| Compound | Symmetry | Case | Functional | Electron affinity [eV] |
|---|---|---|---|---|
| BaZnO2 | #152 | (10-10) slab, outermost layer Ba, subsurface O, from the bulk band edges | hybrid DFT (HSE06) | 0.01 |
| Ba3Ga3N5 | #15 | (001) slab, outermost layer a half-occupied layer of Ba, subsurface N, from the bulk band edges | DFT (r2SCAN) | 0.47 |